## the first intermediate in the aqueous cleavage of the Si-Ge bond of SiH2(GeH3)-GeH3 (a cluster model of SiGe) by HF, 3 further explicit waters, etchant at 1 mol/L, associative path; at this point: adduct
B3LYP-D4/C-PCM results
Si-Ge bond distance (bond to the leaving group): 2.397 Å
interatomic distance between Si and F in the new bond: 1.866 Å
∠(new bond, bond to LG): 91 °